Q: What does r2SCAN+U+rVV10 give for RbTl2TiCl6 (P-1)?
A: The sizes of spin moments (with spin-orbit coupling, Ti) is 0.83 μB and the net spin moment (with spin-orbit coupling) is 1.00 μB per formula unit.

Q: What does r2SCAN+U give for ScV(PO4)2 (C2/m)?
A: The net moment is 0.00 μB per atom.

Task: estimate the r²SCAN result for Ba2Pd5Ge4 (Cmce).
Answer: states at the Fermi level per eV per atom of its element (Ba 5d) 0.41, states at the Fermi level per eV per atom of its element (Pd 4d) 0.22, states at the Fermi level per eV per atom of its element (Ge 4s) 0.051 and states at the Fermi level per eV per atom of its element (Ge 4p) 0.39

Task: estimate the r²SCAN result for RbLiN2H4S2O6 (P-1).
Answer: electron density of states mass 0.55 m_e, effective density of conduction states at 300 K 1e+19 per cm³, distance to the next conduction band 1.30 eV, hole mass 27 m_e, hole density of states mass 12 m_e and effective density of valence states at 300 K 1e+21 per cm³

Q: What does r²SCAN give for Mg2ZnSb2 (Ibam)?
A: The elastic constant (C44) is 35.1 GPa, the elastic constant (C55) is 33.5 GPa and the elastic constant (C66) is 24.4 GPa.

Q: What does r2SCAN+U give for RaCeBr4 (C2/c)?
A: The field gradient Vzz (Ra) is 13.3 ×10²¹ V/m² and the field gradient's asymmetry (Ra) is 0.44.

Task: estimate the r2SCAN+U result for MgMn2Sb4O12 (P1).
Answer: elastic constant (C11) 131 GPa, elastic constant (C12) 76.9 GPa, elastic constant (C13) 99.5 GPa, elastic constant (C22) 151 GPa, elastic constant (C23) 83.2 GPa and elastic constant (C33) 184 GPa

Task: estimate the r2SCAN+rVV10 result for KCuThSe3 (Cmcm).
Answer: nearest neighbours (Cu–Se) 2.44 Å, nearest neighbours (Th–Se) 2.89 Å and nearest neighbours (K–Se) 3.28 Å

Task: estimate the r2SCAN+rVV10 result for NaAg2Bi3Se6 (C2/m).
Answer: mean Bader charge (Na) 0.85 e, mean Bader charge (Ag) 0.41 e, mean Bader charge (Bi) 1.13 e and mean Bader charge (Se) -0.84 e

Q: What does r²SCAN give for Cu3Ti(PO4)4 (Pm)?
A: The hole mass (along b) is 1.0 m_e and the hole mass (along c) is 12 m_e.

Task: estimate the r2SCAN+rVV10 result for C4H10Bi (P21/c).
Answer: gap slope with pressure -69.1 meV/GPa, computed gap slope with log volume 0.67 eV, computed least direct gap slope with log volume 0.67 eV and hydrostatic bulk modulus 9.7 GPa

Task: estimate the r²SCAN result for PtAl2 (Pnma).
Answer: wavelength (dip in reflectance) 530 nm and reflectance (dip in reflectance) 46 %

Task: estimate the r2SCAN+rVV10 result for TiTeSe4 (C2/m).
Answer: gap slope with pressure -104 meV/GPa, computed gap slope with log volume 2.70 eV, computed least direct gap slope with log volume 2.59 eV and hydrostatic bulk modulus 26.0 GPa

Q: What does HSE06 give for YHSe (P-6m2)?
A: The computed band gap is 2.31 eV.

Task: estimate the r²SCAN result for La2Ru (Pnma).
Answer: absorption of a small sphere in water (400 to 700 nm) 13 μm²/μm³ and absorption of a small sphere in water (700 to 1350 nm) 4.9 μm²/μm³

Task: estimate the r²SCAN result for LaMn2SiC (Cmcm).
Answer: resistivity times mean free path along worst axis 113 ×10⁻¹⁶ Ω m²